Ca2TeO5 (space group C2/c); DFT (r2SCAN); energy above the hull (EAH) 40 meV/atom; cohesive energy per atom 4.92 eV per atom; calculated density 4.67 g/cm3; E_form (SOC) -2.330 eV per atom
Cs2RbK(TeO3)2 (space group P-3m1); hybrid DFT (HSE06); calculated minimum vertical gap between the valence and conduction bands 4.81 eV; calculated band gap with SOC 4.67 eV; calculated minimum vertical band gap in the presence of SOC 4.81 eV
Li2TbSbSe4 (space group P2/m); DFT (r2SCAN); effective mass of electrons 0.35 m_0
MoRh4 (space group I4/m); DFT (r2SCAN); mean atomic volume 14.0 Å3/atom
Cu2HgGeTeSe3 (space group Cm); r2SCAN+rVV10; volume-specific absorption cross-section σ_abs/V of a small sphere in H₂O (400–700 nm) 10 μm²/μm³; volume-specific absorption cross-section σ_abs/V of a small sphere in H₂O (700–1350 nm) 4.0 μm²/μm³
Zr5SnP2 (space group I4/mcm); DFT (r2SCAN); per-atom electron population of the occupied Zr(4d) states 3.2; mean energy of the filled zirconium 4d states measured from the Fermi level -1.82 eV; per-atom electron population of the occupied Sn(5s) states 1.3; mean energy of the filled tin 5s states measured from the Fermi level -7.94 eV; per-atom electron population of the occupied Sn(5p) states 3.1; mean energy of the filled tin 5p states measured from the Fermi level -2.47 eV
W3O8 (space group P2/c); r2SCAN+U; energy offset ΔE to the next same-spin valence band 0.00 eV
SrIrZnSn2 (space group P4/nmm); DFT (r2SCAN); real part of the dielectric constant at a wavelength of 633 nm 0.19; optical dielectric constant (imaginary part, 633 nm) 21
BaAgIn5 (space group P4/mmm); DFT (r2SCAN); mean Bader basin volume V_Bader of Ba 26.0 Å^3; mean Bader basin volume V_Bader of Ag 23.0 Å^3; mean Bader basin volume V_Bader of In 29.1 Å^3
Ni2AgZn9 (space group P4/mmm); DFT (r2SCAN); volume-specific absorption cross-section σ_abs/V of a small sphere in H₂O (400–700 nm) 14 μm²/μm³; volume-specific absorption cross-section σ_abs/V of a small sphere in H₂O (700–1350 nm) 4.4 μm²/μm³
LaMgCu2Al (space group I-4m2); DFT (r2SCAN); absolute value of the nuclear quadrupole coupling constant of magnesium 0.345 MHz; highest NQR transition frequency for Mg 0.103 MHz; Vzz at the Cu nucleus 3.12 ×10²¹ V/m²; EFG asymmetry parameter η at the Cu site 0.43; absolute value of the nuclear quadrupole coupling constant of copper 16.6 MHz; highest NQR transition frequency for Cu 8.55 MHz
Ba6Au3F (space group Cmc21); DFT (r2SCAN); per-atom electron population of the occupied Ba(5p) states 6.0; mean energy of the filled barium 5p states measured from the Fermi level -14.55 eV; per-atom electron population of the occupied Au(5d) states 9.8; mean energy of the filled gold 5d states measured from the Fermi level -4.68 eV; per-atom electron population of the occupied F(2p) states 5.7; mean energy of the filled fluorine 2p states measured from the Fermi level -7.21 eV